DFT results

1. Cs₂AcN₃Te₂ (P3̄m1, no. 164): r²SCAN+rVV10 ρ 4.50 g cm⁻³, E_hull (compound itself excluded from the hull) 68 meV per atom, atomization energy per atom 4.08 eV atom⁻¹
2. InAg₃Tl₂Te₄ (Pmn2₁, no. 31): r²SCAN+rVV10 ρ 7.64 g cm⁻³, atomization energy per atom 2.94 eV atom⁻¹
3. ThPtO (I4₁/amd, no. 141): DFT-r2SCAN ρ 13.12 g cm⁻³, E_hull (compound itself excluded from the hull) 224 meV per atom, atomization energy per atom 7.36 eV atom⁻¹, D(EF) 0.15 per eV per atom
4. FeMn₃GeSb (Pmm2, no. 25): DFT-r2SCAN ρ 6.99 g cm⁻³, atomization energy per atom 3.58 eV atom⁻¹, D(EF) 0.457 per eV per atom
5. Ti₂Sb (P6₃/mmc, no. 194): DFT-PBEsol ρ 6.84 g cm⁻³, D(EF) 1.50 per eV per atom
6. YRu2O6 (P-31m): DFT-r2SCAN ρ 5.78 g cm⁻³, E_hull (compound itself excluded from the hull) 41 meV per atom, atomization energy per atom 5.64 eV atom⁻¹
7. CsLiPbO3 (P21/m): r²SCAN+rVV10 ρ 6.55 g cm⁻³, E_hull (compound itself excluded from the hull) 7 meV per atom, atomization energy per atom 3.86 eV atom⁻¹
8. GaMgSc (Cmcm, no. 63): DFT-r2SCAN ρ 3.60 g cm⁻³, E_hull (compound itself excluded from the hull) 86 meV per atom, atomization energy per atom 3.25 eV atom⁻¹, D(EF) 0.65 per eV per atom
9. Rh₂Se₃ (Pbcn, no. 60), treated as non-magnetic: r²SCAN+rVV10 ρ 8.11 g cm⁻³, atomization energy per atom 4.47 eV atom⁻¹, D(EF) 0.064 per eV per atom
10. InTaS2 (P-6m2): r²SCAN+rVV10 ρ 7.29 g cm⁻³, atomization energy per atom 5.31 eV atom⁻¹, D(EF) 0.331 per eV per atom
11. UCuSb2 (P21/m): DFT-r2SCAN ρ 9.67 g cm⁻³, E_hull (compound itself excluded from the hull) 0 meV per atom, atomization energy per atom 4.08 eV atom⁻¹, D(EF) 0.41 per eV per atom
12. Chevrel-phase Mo₆PbSe₆S₂: DFT-r2SCAN ρ 6.95 g cm⁻³, E_hull (compound itself excluded from the hull) -16 meV per atom, atomization energy per atom 4.52 eV atom⁻¹, D(EF) 0.54 per eV per atom
13. HgRb₂Cl₄ (Ama2, no. 40): r²SCAN+rVV10 ρ 3.83 g cm⁻³, E_hull (compound itself excluded from the hull) 31 meV per atom, atomization energy per atom 2.77 eV atom⁻¹
14. CoF₂·2H₂O (C2/m, no. 12): r²SCAN+rVV10 ρ 3.04 g cm⁻³, atomization energy per atom 3.89 eV atom⁻¹
15. VCO₃ (R3̄c, no. 167): r²SCAN+U ρ 3.76 g cm⁻³, E_hull (compound itself excluded from the hull) 29 meV per atom
16. Li₂Cs₃Cl₅ (P4̄m2, no. 115): DFT-r2SCAN ρ 3.34 g cm⁻³, E_hull (compound itself excluded from the hull) 25 meV per atom, atomization energy per atom 3.34 eV atom⁻¹
17. IrSi₃ (P6₃mc, no. 186): DFT-r2SCAN ρ 7.66 g cm⁻³, E_hull (compound itself excluded from the hull) 657 meV per atom, atomization energy per atom 5.07 eV atom⁻¹, D(EF) 0.48 per eV per atom; vs expt.: density 8.64 g/cm³ (hexagonal)
18. Pt₂Pa₃Si₄ (P6̄2m, no. 189): DFT-r2SCAN ρ 11.47 g cm⁻³, atomization energy per atom 6.36 eV atom⁻¹, D(EF) 0.817 per eV per atom
19. Ni(OH)3·H2O (Pc): DFT-r2SCAN ρ 3.25 g cm⁻³, E_hull (compound itself excluded from the hull) 58 meV per atom, atomization energy per atom 3.77 eV atom⁻¹
20. VLiNa₂O₄ (Pc, no. 7): DFT-PBE ρ 2.56 g cm⁻³, E_hull (compound itself excluded from the hull) 0 meV per atom, atomization energy per atom 4.95 eV atom⁻¹
21. W₂ScKO₈ (C2/m, no. 12): DFT-r2SCAN ρ 6.52 g cm⁻³, E_hull (compound itself excluded from the hull) 60 meV per atom, atomization energy per atom 6.27 eV atom⁻¹
22. BaMgSbF (P4/nmm): DFT-r2SCAN ρ 4.81 g cm⁻³, E_hull (compound itself excluded from the hull) -29 meV per atom, atomization energy per atom 4.00 eV atom⁻¹
23. Bi2Se3 (R-3c): DFT-r2SCAN ρ 6.91 g cm⁻³, E_hull (compound itself excluded from the hull) 65 meV per atom, atomization energy per atom 2.80 eV atom⁻¹; vs expt.: Bi2Se3 (R-3m): density 7.51 g/cm³ (298 K), cohesive energy 2.62 eV per atom (heats of formation)
24. CeSrN₂ (R3̄m, no. 166): DFT-r2SCAN ρ 6.19 g cm⁻³, atomization energy per atom 5.24 eV atom⁻¹